Calculated properties

formula, space group, theory, remark, result
PdV2Se2S4, No. 12, r²SCAN+rVV10, -, C11 47.3 GPa; C12 12.2 GPa; C13 23.4 GPa; C22 152 GPa; C23 28.6 GPa; C33 152 GPa
HfMnSi, Pnma, DFT (r2SCAN), -, C11 273 GPa; C12 103 GPa; C13 49.6 GPa; C22 235 GPa; C23 82.6 GPa; C33 261 GPa
LaMgAg2, No. 166, DFT (r2SCAN), -, C11 94.4 GPa; C12 45.6 GPa; C13 44.9 GPa; C33 59.5 GPa; C44 23.3 GPa; C14 4.1 GPa
Ni2In-type strontium fluoride, No. 194, DFT (r2SCAN), elastically unstable, C11 117 GPa; C12 144 GPa; C13 43.2 GPa; C33 74.6 GPa; C44 38.8 GPa
SrPdP2O7, Imma, DFT (r2SCAN), -, C11 77.8 GPa; C12 49.5 GPa; C13 38.2 GPa; C22 130 GPa; C23 56.5 GPa; C33 173 GPa
C14H12S6, No. 15, r²SCAN+rVV10, -, C46 0.4 GPa
ScCr(BO3)2, No. 148, r²SCAN+U, -, C15 -9.5 GPa
ScZrPt4Si2, No. 38, DFT (r2SCAN), -, C44 85.6 GPa; C55 69.6 GPa; C66 93.2 GPa
TiTa3N4, No. 221, DFT (r2SCAN), -, C11 730 GPa; C12 148 GPa; C44 86.7 GPa
ilmenite-type manganese metagermanate, -, r²SCAN+U, -, C11 344 GPa; C12 154 GPa; C13 106 GPa; C33 264 GPa; C44 46.6 GPa; C14 14.2 GPa
Ti5Ir, No. 65, DFT (r2SCAN), -, C11 196 GPa; C12 95.8 GPa; C13 103 GPa; C22 233 GPa; C23 97.0 GPa; C33 216 GPa
Rh3Ga5, No. 2, DFT (r2SCAN), -, C11 253 GPa; C12 104 GPa; C13 91.9 GPa; C22 231 GPa; C23 120 GPa; C33 260 GPa
Ca3Ti2O7, No. 139, DFT (r2SCAN), -, C11 320 GPa; C12 79.9 GPa; C13 101 GPa; C33 302 GPa; C44 89.5 GPa; C66 90.4 GPa
Y3Rh7Zn2, R-3m, DFT (r2SCAN), -, C11 253 GPa; C12 126 GPa; C13 107 GPa; C33 282 GPa; C44 46.3 GPa; C14 13.2 GPa
orthorhombic erbium cobaltite, -, r²SCAN+U, -, C11 355 GPa; C12 148 GPa; C13 192 GPa; C22 419 GPa; C23 135 GPa; C33 339 GPa
MgRh2Te, No. 123, DFT (r2SCAN), -, C11 202 GPa; C12 107 GPa; C13 125 GPa; C33 198 GPa; C44 48.3 GPa; C66 88.9 GPa
C6H9F6NdO9, No. 2, r²SCAN+rVV10, -, C44 10.3 GPa; C55 12.0 GPa; C66 14.5 GPa; C14 1.2 GPa; C15 -0.5 GPa; C16 4.8 GPa
La2Mg7, R-3m, DFT (r2SCAN), -, C11 61.6 GPa; C12 26.7 GPa; C13 22.4 GPa; C33 76.1 GPa; C44 24.3 GPa; C14 1.2 GPa
CaRh4Sn6, No. 121, DFT (r2SCAN), -, C11 206 GPa; C12 58.1 GPa; C13 71.4 GPa; C33 219 GPa; C44 61.9 GPa; C66 37.6 GPa
Rh3Zn2In2, No. 12, DFT (r2SCAN), -, C11 224 GPa; C12 111 GPa; C13 74.8 GPa; C22 256 GPa; C23 98.1 GPa; C33 183 GPa
BaRh4Si4, No. 87, DFT (r2SCAN), -, C16 -11.9 GPa
Y4ZnPSe2, P2/m, DFT (r2SCAN), -, C46 22.7 GPa
YNiGe3, No. 65, DFT (r2SCAN), -, C44 54.8 GPa; C55 58.9 GPa; C66 75.4 GPa
Ti5RhIr4, No. 123, DFT (r2SCAN), -, C11 398 GPa; C12 137 GPa; C13 177 GPa; C33 350 GPa; C44 72.6 GPa; C66 63.6 GPa
ScAuGe, F-43m, DFT (r2SCAN), -, C11 147 GPa; C12 88.7 GPa; C44 62.2 GPa
CsLiBaP2O7, P21/c, DFT (r2SCAN), -, C11 74.8 GPa; C12 17.3 GPa; C13 19.9 GPa; C22 58.3 GPa; C23 29.3 GPa; C33 67.6 GPa
VMnNi6, P4/mmm, DFT (r2SCAN), -, C11 294 GPa; C12 166 GPa; C13 165 GPa; C33 296 GPa; C44 141 GPa; C66 145 GPa
C12H12BN8Tl, No. 2, r²SCAN+rVV10, -, C44 5.8 GPa; C55 8.0 GPa; C66 6.4 GPa; C14 0.9 GPa; C15 -0.8 GPa; C16 -0.4 GPa
Mn3Cu4Ge2, P-62m, DFT (r2SCAN), -, C11 195 GPa; C12 82.5 GPa; C13 89.6 GPa; C33 147 GPa; C44 72.2 GPa
Zr4Al2CN, No. 164, DFT (r2SCAN), -, C11 267 GPa; C12 62.3 GPa; C13 89.6 GPa; C33 239 GPa; C44 108 GPa; C14 0.4 GPa
Ca2ScTaO6, P21/c, DFT (r2SCAN), -, C44 106 GPa; C55 91.9 GPa; C66 101 GPa; C15 -1.3 GPa; C25 3.6 GPa; C35 -6.7 GPa
Ba3Ir2O9, No. 167, DFT (r2SCAN), -, C11 158 GPa; C12 64.2 GPa; C13 42.4 GPa; C33 113 GPa; C44 18.4 GPa; C14 -1.2 GPa